DFT results

formula  symmetry  system  theory  remark  result
Pd4Ta2O9  P-3c1  temperature: 300, grain: 20, mass of: Pd, mass: 58.7  Boltzmann equation in r2SCAN+U, with Pd's mass set to 58.7  without scattering by spins  Tr(κph)/3 at T = 300 K from the phonon Boltzmann equation at the r2SCAN+U level, with one atomic species assigned a different mass 6.12 W/m-K; maximum directional κ_lat at T = 300 K from the phonon BTE with r²SCAN+U force constants and an artificial mass for one element 6.33 W/m-K; lowest directional κL at 300 K (r2SCAN+U, phonon BTE, one element's mass altered) 5.72 W/m-K; ratio of κph in the most conductive direction to that in the least conductive at 300 K with one element assigned a different mass (BTE, r2SCAN with Hubbard U) 1.11; average isotopically pure lattice thermal conductivity at 300 K (BTE, r2SCAN+U, atomic mass of one element modified) 6.20 W/m-K; κL along a at 300 K (r2SCAN+U BTE, one element's mass changed) 6.33 W/m-K
WO2F  C2/c  temperature: 300, grain: 50, mass of: F, mass: 1.0  Boltzmann equation in r2SCAN+U, with F's mass set to 1  without scattering by spins  Tr(κph)/3 at T = 300 K from the phonon Boltzmann equation at the r2SCAN+U level, with one atomic species assigned a different mass 19.85 W/m-K; maximum directional κ_lat at T = 300 K from the phonon BTE with r²SCAN+U force constants and an artificial mass for one element 20.68 W/m-K; lowest directional κL at 300 K (r2SCAN+U, phonon BTE, one element's mass altered) 18.83 W/m-K; ratio of κph in the most conductive direction to that in the least conductive at 300 K with one element assigned a different mass (BTE, r2SCAN with Hubbard U) 1.10; average isotopically pure lattice thermal conductivity at 300 K (BTE, r2SCAN+U, atomic mass of one element modified) 19.91 W/m-K; κL along a at 300 K (r2SCAN+U BTE, one element's mass changed) 19.35 W/m-K
Mg2VO3  P-3m1  temperature: 300, mass of: Mg, mass: 40.1  Boltzmann equation in r2SCAN+U, with Mg's mass set to 40.1  without scattering by spins  Tr(κph)/3 at T = 300 K from the phonon Boltzmann equation at the r2SCAN+U level, with one atomic species assigned a different mass 26.29 W/m-K; maximum directional κ_lat at T = 300 K from the phonon BTE with r²SCAN+U force constants and an artificial mass for one element 28.23 W/m-K; lowest directional κL at 300 K (r2SCAN+U, phonon BTE, one element's mass altered) 25.31 W/m-K; ratio of κph in the most conductive direction to that in the least conductive at 300 K with one element assigned a different mass (BTE, r2SCAN with Hubbard U) 1.12; average isotopically pure lattice thermal conductivity at 300 K (BTE, r2SCAN+U, atomic mass of one element modified) 27.69 W/m-K; κL along a at 300 K (r2SCAN+U BTE, one element's mass changed) 25.31 W/m-K
BeRh2O4  Pnma  temperature: 300, mass of: Rh, mass: 52.0  Boltzmann equation in r2SCAN+U, with Rh's mass set to 52  -  Tr(κph)/3 at T = 300 K from the phonon Boltzmann equation at the r2SCAN+U level, with one atomic species assigned a different mass 74.95 W/m-K; maximum directional κ_lat at T = 300 K from the phonon BTE with r²SCAN+U force constants and an artificial mass for one element 80.98 W/m-K; lowest directional κL at 300 K (r2SCAN+U, phonon BTE, one element's mass altered) 68.72 W/m-K; ratio of κph in the most conductive direction to that in the least conductive at 300 K with one element assigned a different mass (BTE, r2SCAN with Hubbard U) 1.18; average isotopically pure lattice thermal conductivity at 300 K (BTE, r2SCAN+U, atomic mass of one element modified) 75.38 W/m-K; average phonon linewidth-to-frequency ratio at 300 K from the r2SCAN+U Boltzmann transport equation with the mass of one element modified 0.25 %
INaNi2O6  #148  temperature: 300, mass of: Na, mass: 4.0  Boltzmann equation in r2SCAN+U, with Na's mass set to 4  without scattering by spins  Tr(κph)/3 at T = 300 K from the phonon Boltzmann equation at the r2SCAN+U level, with one atomic species assigned a different mass 12.86 W/m-K; maximum directional κ_lat at T = 300 K from the phonon BTE with r²SCAN+U force constants and an artificial mass for one element 18.79 W/m-K; lowest directional κL at 300 K (r2SCAN+U, phonon BTE, one element's mass altered) 0.99 W/m-K; ratio of κph in the most conductive direction to that in the least conductive at 300 K with one element assigned a different mass (BTE, r2SCAN with Hubbard U) 19.02; average isotopically pure lattice thermal conductivity at 300 K (BTE, r2SCAN+U, atomic mass of one element modified) 12.98 W/m-K; κL along a at 300 K (r2SCAN+U BTE, one element's mass changed) 18.79 W/m-K
Cr2TeO6  P42/mnm  temperature: 300, mass of: Te, mass: 52.0  Boltzmann equation in r2SCAN+U, with Te's mass set to 52  without scattering by spins  Tr(κph)/3 at T = 300 K from the phonon Boltzmann equation at the r2SCAN+U level, with one atomic species assigned a different mass 50.90 W/m-K; maximum directional κ_lat at T = 300 K from the phonon BTE with r²SCAN+U force constants and an artificial mass for one element 64.24 W/m-K; lowest directional κL at 300 K (r2SCAN+U, phonon BTE, one element's mass altered) 44.23 W/m-K; ratio of κph in the most conductive direction to that in the least conductive at 300 K with one element assigned a different mass (BTE, r2SCAN with Hubbard U) 1.45; average isotopically pure lattice thermal conductivity at 300 K (BTE, r2SCAN+U, atomic mass of one element modified) 52.07 W/m-K; κL along a at 300 K (r2SCAN+U BTE, one element's mass changed) 44.23 W/m-K
chromium antimonate  #109  temperature: 300, mass of: Sb, mass: 52.0  Boltzmann equation in r2SCAN+U, with Sb's mass set to 52  without scattering by spins  Tr(κph)/3 at T = 300 K from the phonon Boltzmann equation at the r2SCAN+U level, with one atomic species assigned a different mass 51.41 W/m-K; maximum directional κ_lat at T = 300 K from the phonon BTE with r²SCAN+U force constants and an artificial mass for one element 67.46 W/m-K; lowest directional κL at 300 K (r2SCAN+U, phonon BTE, one element's mass altered) 43.39 W/m-K; ratio of κph in the most conductive direction to that in the least conductive at 300 K with one element assigned a different mass (BTE, r2SCAN with Hubbard U) 1.55; average isotopically pure lattice thermal conductivity at 300 K (BTE, r2SCAN+U, atomic mass of one element modified) 52.00 W/m-K; κL along a at 300 K (r2SCAN+U BTE, one element's mass changed) 43.39 W/m-K
Na2Cu5Si4O14  P-1  temperature: 300, grain: 50, mass of: Na, mass: 133.0  Boltzmann equation in r2SCAN+U, with Na's mass set to 133  without scattering by spins  Tr(κph)/3 at T = 300 K from the phonon Boltzmann equation at the r2SCAN+U level, with one atomic species assigned a different mass 3.47 W/m-K; maximum directional κ_lat at T = 300 K from the phonon BTE with r²SCAN+U force constants and an artificial mass for one element 4.86 W/m-K; lowest directional κL at 300 K (r2SCAN+U, phonon BTE, one element's mass altered) 1.43 W/m-K; ratio of κph in the most conductive direction to that in the least conductive at 300 K with one element assigned a different mass (BTE, r2SCAN with Hubbard U) 3.40; average isotopically pure lattice thermal conductivity at 300 K (BTE, r2SCAN+U, atomic mass of one element modified) 3.48 W/m-K; κL along a at 300 K (r2SCAN+U BTE, one element's mass changed) 2.98 W/m-K
NiNbO3  P-1  temperature: 300, mass of: Nb, mass: 180.9  Boltzmann equation in r2SCAN+U, with Nb's mass set to 180.9  without scattering by spins  Tr(κph)/3 at T = 300 K from the phonon Boltzmann equation at the r2SCAN+U level, with one atomic species assigned a different mass 8.82 W/m-K; maximum directional κ_lat at T = 300 K from the phonon BTE with r²SCAN+U force constants and an artificial mass for one element 9.54 W/m-K; lowest directional κL at 300 K (r2SCAN+U, phonon BTE, one element's mass altered) 8.02 W/m-K; ratio of κph in the most conductive direction to that in the least conductive at 300 K with one element assigned a different mass (BTE, r2SCAN with Hubbard U) 1.19; average isotopically pure lattice thermal conductivity at 300 K (BTE, r2SCAN+U, atomic mass of one element modified) 8.86 W/m-K; κL along a at 300 K (r2SCAN+U BTE, one element's mass changed) 9.43 W/m-K
Cu2O3Ra  #65  temperature: 300, mass of: Ra, mass: 87.6  Boltzmann equation in r2SCAN+U, with Ra's mass set to 87.6  without scattering by spins  Tr(κph)/3 at T = 300 K from the phonon Boltzmann equation at the r2SCAN+U level, with one atomic species assigned a different mass 6.50 W/m-K; maximum directional κ_lat at T = 300 K from the phonon BTE with r²SCAN+U force constants and an artificial mass for one element 9.10 W/m-K; lowest directional κL at 300 K (r2SCAN+U, phonon BTE, one element's mass altered) 3.52 W/m-K; ratio of κph in the most conductive direction to that in the least conductive at 300 K with one element assigned a different mass (BTE, r2SCAN with Hubbard U) 2.58; average isotopically pure lattice thermal conductivity at 300 K (BTE, r2SCAN+U, atomic mass of one element modified) 6.53 W/m-K; κL along a at 300 K (r2SCAN+U BTE, one element's mass changed) 9.10 W/m-K
BiMg2MnO6  #1  temperature: 300, mass of: Bi, mass: 121.8  Boltzmann equation in r2SCAN+U, with Bi's mass set to 121.8  without scattering by spins  Tr(κph)/3 at T = 300 K from the phonon Boltzmann equation at the r2SCAN+U level, with one atomic species assigned a different mass 8.71 W/m-K; maximum directional κ_lat at T = 300 K from the phonon BTE with r²SCAN+U force constants and an artificial mass for one element 9.82 W/m-K; lowest directional κL at 300 K (r2SCAN+U, phonon BTE, one element's mass altered) 7.05 W/m-K; ratio of κph in the most conductive direction to that in the least conductive at 300 K with one element assigned a different mass (BTE, r2SCAN with Hubbard U) 1.39; average isotopically pure lattice thermal conductivity at 300 K (BTE, r2SCAN+U, atomic mass of one element modified) 8.75 W/m-K; κL along a at 300 K (r2SCAN+U BTE, one element's mass changed) 9.02 W/m-K
FeGe2MgO6  #15  temperature: 300, mass of: Mg, mass: 65.4  Boltzmann equation in r2SCAN+U, with Mg's mass set to 65.4  without scattering by spins  Tr(κph)/3 at T = 300 K from the phonon Boltzmann equation at the r2SCAN+U level, with one atomic species assigned a different mass 9.22 W/m-K; maximum directional κ_lat at T = 300 K from the phonon BTE with r²SCAN+U force constants and an artificial mass for one element 12.07 W/m-K; lowest directional κL at 300 K (r2SCAN+U, phonon BTE, one element's mass altered) 7.75 W/m-K; ratio of κph in the most conductive direction to that in the least conductive at 300 K with one element assigned a different mass (BTE, r2SCAN with Hubbard U) 1.56; average isotopically pure lattice thermal conductivity at 300 K (BTE, r2SCAN+U, atomic mass of one element modified) 9.36 W/m-K; κL along a at 300 K (r2SCAN+U BTE, one element's mass changed) 8.04 W/m-K
tetragonal copper chromite  #141  temperature: 300, grain: 50, mass of: Cr, mass: 27.0  Boltzmann equation in r2SCAN+U, with Cr's mass set to 27  without scattering by spins  Tr(κph)/3 at T = 300 K from the phonon Boltzmann equation at the r2SCAN+U level, with one atomic species assigned a different mass 6.55 W/m-K; maximum directional κ_lat at T = 300 K from the phonon BTE with r²SCAN+U force constants and an artificial mass for one element 6.62 W/m-K; lowest directional κL at 300 K (r2SCAN+U, phonon BTE, one element's mass altered) 6.40 W/m-K; ratio of κph in the most conductive direction to that in the least conductive at 300 K with one element assigned a different mass (BTE, r2SCAN with Hubbard U) 1.04; average isotopically pure lattice thermal conductivity at 300 K (BTE, r2SCAN+U, atomic mass of one element modified) 6.57 W/m-K; κL along a at 300 K (r2SCAN+U BTE, one element's mass changed) 6.62 W/m-K
Ba2CrNbO6  #194  temperature: 300, mass of: Ba, mass: 300.0  Boltzmann equation in r2SCAN+U, with Ba's mass set to 300  without scattering by spins  Tr(κph)/3 at T = 300 K from the phonon Boltzmann equation at the r2SCAN+U level, with one atomic species assigned a different mass 4.78 W/m-K; maximum directional κ_lat at T = 300 K from the phonon BTE with r²SCAN+U force constants and an artificial mass for one element 4.83 W/m-K; lowest directional κL at 300 K (r2SCAN+U, phonon BTE, one element's mass altered) 4.67 W/m-K; ratio of κph in the most conductive direction to that in the least conductive at 300 K with one element assigned a different mass (BTE, r2SCAN with Hubbard U) 1.03; average isotopically pure lattice thermal conductivity at 300 K (BTE, r2SCAN+U, atomic mass of one element modified) 4.86 W/m-K; κL along a at 300 K (r2SCAN+U BTE, one element's mass changed) 4.83 W/m-K
O4PtV  #109  temperature: 300, mass of: Pt, mass: 50.9  Boltzmann equation in r2SCAN+U, with Pt's mass set to 50.9  without scattering by spins  Tr(κph)/3 at T = 300 K from the phonon Boltzmann equation at the r2SCAN+U level, with one atomic species assigned a different mass 24.84 W/m-K; maximum directional κ_lat at T = 300 K from the phonon BTE with r²SCAN+U force constants and an artificial mass for one element 32.86 W/m-K; lowest directional κL at 300 K (r2SCAN+U, phonon BTE, one element's mass altered) 20.83 W/m-K; ratio of κph in the most conductive direction to that in the least conductive at 300 K with one element assigned a different mass (BTE, r2SCAN with Hubbard U) 1.58; average isotopically pure lattice thermal conductivity at 300 K (BTE, r2SCAN+U, atomic mass of one element modified) 24.87 W/m-K; κL along a at 300 K (r2SCAN+U BTE, one element's mass changed) 20.83 W/m-K
AsBaCuFO4  #19  temperature: 300, mass of: As, mass: 31.0  Boltzmann equation in r2SCAN+U, with As's mass set to 31  without scattering by spins  Tr(κph)/3 at T = 300 K from the phonon Boltzmann equation at the r2SCAN+U level, with one atomic species assigned a different mass 1.37 W/m-K; maximum directional κ_lat at T = 300 K from the phonon BTE with r²SCAN+U force constants and an artificial mass for one element 1.56 W/m-K; lowest directional κL at 300 K (r2SCAN+U, phonon BTE, one element's mass altered) 1.03 W/m-K; ratio of κph in the most conductive direction to that in the least conductive at 300 K with one element assigned a different mass (BTE, r2SCAN with Hubbard U) 1.52; average isotopically pure lattice thermal conductivity at 300 K (BTE, r2SCAN+U, atomic mass of one element modified) 1.38 W/m-K; κL along a at 300 K (r2SCAN+U BTE, one element's mass changed) 1.03 W/m-K
Ca2Cl6V  #12  temperature: 300, mass of: V, mass: 24.3  Boltzmann equation in r2SCAN+U+rVV10, with V's mass set to 24.3  without scattering by spins  Tr(κph)/3 at T = 300 K from the phonon Boltzmann equation at the r2SCAN+U level, with one atomic species assigned a different mass 3.45 W/m-K; maximum directional κ_lat at T = 300 K from the phonon BTE with r²SCAN+U force constants and an artificial mass for one element 5.30 W/m-K; lowest directional κL at 300 K (r2SCAN+U, phonon BTE, one element's mass altered) 0.75 W/m-K; average isotopically pure lattice thermal conductivity at 300 K (BTE, r2SCAN+U, atomic mass of one element modified) 3.50 W/m-K; κL along a at 300 K (r2SCAN+U BTE, one element's mass changed) 2.40 W/m-K; r2SCAN+U phonon thermal conductivity in the b direction at 300 K from the Boltzmann transport equation with one element's atomic mass changed 5.30 W/m-K
Li4O12Sn5  #15  temperature: 300, mass of: Sn, mass: 47.9  Boltzmann equation in r2SCAN+U, with Sn's mass set to 47.9  -  Tr(κph)/3 at T = 300 K from the phonon Boltzmann equation at the r2SCAN+U level, with one atomic species assigned a different mass 5.34 W/m-K; maximum directional κ_lat at T = 300 K from the phonon BTE with r²SCAN+U force constants and an artificial mass for one element 6.56 W/m-K; lowest directional κL at 300 K (r2SCAN+U, phonon BTE, one element's mass altered) 4.14 W/m-K; ratio of κph in the most conductive direction to that in the least conductive at 300 K with one element assigned a different mass (BTE, r2SCAN with Hubbard U) 1.59; average isotopically pure lattice thermal conductivity at 300 K (BTE, r2SCAN+U, atomic mass of one element modified) 5.38 W/m-K; average phonon linewidth-to-frequency ratio at 300 K from the r2SCAN+U Boltzmann transport equation with the mass of one element modified 2.33 %
MgNi4O8  #166  temperature: 300, mass of: Mg, mass: 139.0  Boltzmann equation in r2SCAN+U, with Mg's mass set to 139  without scattering by spins  Tr(κph)/3 at T = 300 K from the phonon Boltzmann equation at the r2SCAN+U level, with one atomic species assigned a different mass 19.27 W/m-K; maximum directional κ_lat at T = 300 K from the phonon BTE with r²SCAN+U force constants and an artificial mass for one element 24.86 W/m-K; lowest directional κL at 300 K (r2SCAN+U, phonon BTE, one element's mass altered) 8.09 W/m-K; ratio of κph in the most conductive direction to that in the least conductive at 300 K with one element assigned a different mass (BTE, r2SCAN with Hubbard U) 3.07; average isotopically pure lattice thermal conductivity at 300 K (BTE, r2SCAN+U, atomic mass of one element modified) 20.55 W/m-K; κL along a at 300 K (r2SCAN+U BTE, one element's mass changed) 24.86 W/m-K
Ti2V2O7  P-1  temperature: 300, mass of: V, mass: 99.4  Boltzmann equation in r2SCAN+U, with V's mass set to 99.4  without scattering by spins  Tr(κph)/3 at T = 300 K from the phonon Boltzmann equation at the r2SCAN+U level, with one atomic species assigned a different mass 9.31 W/m-K; maximum directional κ_lat at T = 300 K from the phonon BTE with r²SCAN+U force constants and an artificial mass for one element 10.42 W/m-K; lowest directional κL at 300 K (r2SCAN+U, phonon BTE, one element's mass altered) 8.07 W/m-K; ratio of κph in the most conductive direction to that in the least conductive at 300 K with one element assigned a different mass (BTE, r2SCAN with Hubbard U) 1.29; average isotopically pure lattice thermal conductivity at 300 K (BTE, r2SCAN+U, atomic mass of one element modified) 9.32 W/m-K; κL along a at 300 K (r2SCAN+U BTE, one element's mass changed) 8.83 W/m-K
FeLa3O6  #36  temperature: 300, mass of: La, mass: 32.0  Boltzmann equation in r2SCAN+U, with La's mass set to 32  without scattering by spins  Tr(κph)/3 at T = 300 K from the phonon Boltzmann equation at the r2SCAN+U level, with one atomic species assigned a different mass 3.94 W/m-K; maximum directional κ_lat at T = 300 K from the phonon BTE with r²SCAN+U force constants and an artificial mass for one element 4.60 W/m-K; lowest directional κL at 300 K (r2SCAN+U, phonon BTE, one element's mass altered) 3.26 W/m-K; ratio of κph in the most conductive direction to that in the least conductive at 300 K with one element assigned a different mass (BTE, r2SCAN with Hubbard U) 1.41; average isotopically pure lattice thermal conductivity at 300 K (BTE, r2SCAN+U, atomic mass of one element modified) 3.94 W/m-K; κL along a at 300 K (r2SCAN+U BTE, one element's mass changed) 3.95 W/m-K
Mo2O6W  #136  temperature: 300, mass of: Mo, mass: 183.8  Boltzmann equation in r2SCAN+U, with Mo's mass set to 183.8  without scattering by spins  Tr(κph)/3 at T = 300 K from the phonon Boltzmann equation at the r2SCAN+U level, with one atomic species assigned a different mass 27.12 W/m-K; maximum directional κ_lat at T = 300 K from the phonon BTE with r²SCAN+U force constants and an artificial mass for one element 28.10 W/m-K; lowest directional κL at 300 K (r2SCAN+U, phonon BTE, one element's mass altered) 25.16 W/m-K; ratio of κph in the most conductive direction to that in the least conductive at 300 K with one element assigned a different mass (BTE, r2SCAN with Hubbard U) 1.12; average isotopically pure lattice thermal conductivity at 300 K (BTE, r2SCAN+U, atomic mass of one element modified) 28.92 W/m-K; κL along a at 300 K (r2SCAN+U BTE, one element's mass changed) 28.10 W/m-K
MnZrO3  R3c  temperature: 300, mass of: Zr, mass: 47.9  Boltzmann equation in r2SCAN+U, with Zr's mass set to 47.9  without scattering by spins  Tr(κph)/3 at T = 300 K from the phonon Boltzmann equation at the r2SCAN+U level, with one atomic species assigned a different mass 7.02 W/m-K; maximum directional κ_lat at T = 300 K from the phonon BTE with r²SCAN+U force constants and an artificial mass for one element 7.51 W/m-K; lowest directional κL at 300 K (r2SCAN+U, phonon BTE, one element's mass altered) 6.77 W/m-K; ratio of κph in the most conductive direction to that in the least conductive at 300 K with one element assigned a different mass (BTE, r2SCAN with Hubbard U) 1.11; average isotopically pure lattice thermal conductivity at 300 K (BTE, r2SCAN+U, atomic mass of one element modified) 7.03 W/m-K; κL along a at 300 K (r2SCAN+U BTE, one element's mass changed) 6.77 W/m-K
LiMnO4V  #63  temperature: 300, mass of: Li, mass: 63.5  Boltzmann equation in r2SCAN+U, with Li's mass set to 63.5  without scattering by spins  Tr(κph)/3 at T = 300 K from the phonon Boltzmann equation at the r2SCAN+U level, with one atomic species assigned a different mass 3.56 W/m-K; maximum directional κ_lat at T = 300 K from the phonon BTE with r²SCAN+U force constants and an artificial mass for one element 4.24 W/m-K; lowest directional κL at 300 K (r2SCAN+U, phonon BTE, one element's mass altered) 2.95 W/m-K; ratio of κph in the most conductive direction to that in the least conductive at 300 K with one element assigned a different mass (BTE, r2SCAN with Hubbard U) 1.44; average isotopically pure lattice thermal conductivity at 300 K (BTE, r2SCAN+U, atomic mass of one element modified) 3.61 W/m-K; κL along a at 300 K (r2SCAN+U BTE, one element's mass changed) 2.95 W/m-K